Simulation summary

| compound | system | theory | remark | result |
|---|---|---|---|---|
| fluorinated wurtzite ZnO(10-10), with 11.9 F per nm² | C atom (bonded to 3 H and O) of intact adsorbed MeOH, coverage 0.75 per nm² | PBEsol ΔSCF on r²SCAN+rVV10 geometries | not checked against measurements; the surface is metastable, as it has a lower form | C 1s XPS chemical shift from C bound to 3 H and one O in gaseous methanol -0.14 eV |
| hydroxyl-covered (0001) face of alpha-Al<sub>2</sub>O<sub>3</sub> bearing 15.3 bridged OH groups per square nanometre | C atom (in a molecule with no bond to the surface; bonded to 3 H and Si; one of 3 alike) of intact adsorbed SiMe3(NEt2), coverage 0.73 per nm² | r²SCAN ΔSCF on r²SCAN+rVV10 geometries | not checked against measurements | core-level C 1s binding-energy shift (relative to C bonded to 3 H and Si in gaseous SiMe3(NEt2)) -0.60 eV; initial-state part of the C 1s shift (relative to C bonded to 3 H and Si in gaseous SiMe3(NEt2)) 0.06 eV; final-state (screening) part of the C 1s shift (relative to C bonded to 3 H and Si in gaseous SiMe3(NEt2)) -0.66 eV |
| hydroxylated monoclinic ZrO<sub>2</sub>(-111) surface (4.5 bridging OH/nm²) | C atom (bonded to 3 H and In; 1.3 Å above the adsorbate-free surface's top heavy atom) of intact adsorbed InMe3, coverage 0.75 per nm² | PBEsol ΔSCF on r²SCAN+rVV10 geometries | not checked against measurements; a bond of the surface opens | C 1s XPS chemical shift vs. gas-phase In(CH3)3 (C bonded to 3 H and In) -1.34 eV |
| bare (110)-oriented tungsten surface | C atom (in C8H23N4Ti; bonded to 3 H and N; one of 6 alike) of reacted Ti(NMe2)4 (split into C8H23N4Ti (on W) and H (on W)), coverage 0.88 per nm² | PBEsol ΔSCF on r²SCAN+rVV10 geometries | not checked against measurements; other products may be lower; the hole is probably overscreened in this small cell; a charge-transfer final state, so the main line may lie higher | core-level C 1s binding-energy shift (relative to C bonded to 3 H and N in gaseous Ti(NMe2)4, a mean over 8 such atoms, after adding the adsorbate-free surface's work function) 0.48 eV |
| bare (0001) β-Si<sub>3</sub>N<sub>4</sub> | C atom (in C4H10AlO; bonded to 3 H and Al) of the adsorbed product of the step AlMe2(OiPr) → AlMe(OiPr)* + Me*, coverage 0.67 per nm² | r²SCAN ΔSCF on r²SCAN+rVV10 geometries | not checked against measurements; the surface is metastable, as it has a lower form; the product may have lower forms | C 1s BE shift from the gas-phase DMAI value for C with bonds to 3 H and Al -0.70 eV; initial-state part of the C 1s shift (relative to C bonded to 3 H and Al in gaseous AlMe2(OiPr)) 0.52 eV; final-state (screening) part of the C 1s shift relative to C bonded to 3 H and Al in gaseous AlMe2(OiPr) -1.22 eV |
| hydroxylated (-111) surface of monoclinic HfO<sub>2</sub> with 2.3 terminal and 2.3 bridging OH groups per nm² | C atom (in C6H17HfN2; bonded to 3 H and N; one of 2 alike) of the adsorbed product of the step O-Hf(NEtMe)3* → O-HfH(NEtMe)2* + MeN=CHMe (earlier: Hf(NEtMe)4 binds at O-H and loses NEtMe as HNEtMe), coverage 0.76 per nm² | r²SCAN ΔSCF on r²SCAN+rVV10 geometries | not checked against measurements; the product may have lower forms | core-level C 1s binding-energy shift relative to C bonded to 3 H and N in gaseous Hf(NEtMe)4, a mean over 4 such atoms -0.25 eV; initial-state contribution to the C 1s core-level binding-energy shift relative to C bonded to 3 H and N in gaseous Hf(NEtMe)4, averaged over 4 such atoms 0.44 eV; screening contribution to the C 1s CLS relative to gas-phase TEMAHf (C bonded to 3 H and N, averaged over 4 such atoms) -0.69 eV |
| bare (010) β-Ga<sub>2</sub>O<sub>3</sub> | C atom (bonded to O and Mo; one of 5 alike) of intact adsorbed Mo(CO)6, coverage 0.73 per nm² | PBEsol ΔSCF on r²SCAN+rVV10 geometries | not checked against measurements; the surface is metastable, as it has a lower form; less sure, as electrons probably drifted into a level that the hole pulls down | C 1s XPS chemical shift vs. C bonded to O and Mo in gaseous molybdenum hexacarbonyl -0.10 eV |
| (101) surface of α-cristobalite SiO<sub>2</sub> with a single-silanol density of 4.9 nm⁻² | C atom (in C6H15O6Si; bonded to 2 H, O and C; one of 2 alike) of the adsorbed product of the step O-Si(OEt)3* + O3 → O-Si(OEt)2(OCHMe-OOOH)* (earlier: Si(OEt)4 binds at O-H and loses OEt as EtOH), coverage 0.61 per nm² | PBEsol ΔSCF on r²SCAN+rVV10 geometries | not checked against measurements; the product may have lower forms | C 1s binding energy shift relative to the C bonded to 2 H, O and C in Si(OEt)4 vapor 0.33 eV |
| (100)-oriented Si<sub>0.5</sub>Ge<sub>0.5</sub> in the 2×1 dimer reconstruction with one chemisorbed H at every dimer atom | C atom (in C5H11O2; bonded to 3 H and C; one of 3 alike) of reacted tBuCOOH (turned into C5H11O2 (with H from the slab, on Si)), coverage 0.82 per nm² | PBEsol ΔSCF on r²SCAN+rVV10 geometries | not checked against measurements; one random arrangement of the alloy; other products may be lower | core-level C 1s binding-energy shift (relative to C bonded to 3 H and C in gaseous tBuCOOH, a mean over 3 such atoms) -0.92 eV |
| SiO<sub>2</sub>/4H-SiC(1-100) | C atom (bonded to 1 C at 1.33 Å and 3 Si at 1.97 to 1.99 Å; bonded to the added C; 0.2 Å into the 4H-SiC from the interface) at interstitial C (charge 0; 1.0 Å into the amorphous SiO2 from the interface) in a stack | HSE06 ΔSCF | atoms' shifts narrowly missed their lab check; one small model of the interface; includes a wider rearrangement of the stack; atoms move off their sites | C 1s CLS vs. the same atom with the defect absent 0.79 eV |
| hydroxylated hexagonal La2O3(0001), with 10.0 OH per nm² | C atom (in C3H8AlO2; bonded to H, O and 2 C) of the adsorbed product of the step O-AlMe(OiPr)* + H2O → O-Al(OH)(OiPr)* + CH4 (earlier: AlMe2(OiPr) monomer binds at O-H and loses Me as CH4), coverage 0.83 per nm² | r²SCAN ΔSCF on r²SCAN+rVV10 geometries | not checked against measurements; one of several forms of this termination; the surface is metastable, as it has a lower form; the product may have lower forms; a little less sure, as it converged slowly | carbon 1s core-electron binding energy shift (ΔCEBE) relative to C bonded to H, O and 2 C in gaseous (CH3)2AlOCH(CH3)2 -1.43 eV; final-state relaxation contribution to the C 1s core-level shift, referenced to C bonded to H, O and 2 C in the free AlMe2(OiPr) molecule -0.96 eV |
| bare Ge(100) in the p(2×2) buckled-dimer reconstruction | C atom (bonded to O and 2 C, and to Ge of the surface) of intact adsorbed acetone, coverage 0.78 per nm² | r²SCAN ΔSCF on r²SCAN+rVV10 geometries | not checked against measurements | core-level C 1s binding-energy shift (relative to C bonded to O and 2 C in gaseous acetone) -3.79 eV; initial-state part of the C 1s shift (relative to C bonded to O and 2 C in gaseous acetone) -0.27 eV; final-state (screening) part of the C 1s shift (relative to C bonded to O and 2 C in gaseous acetone) -3.52 eV |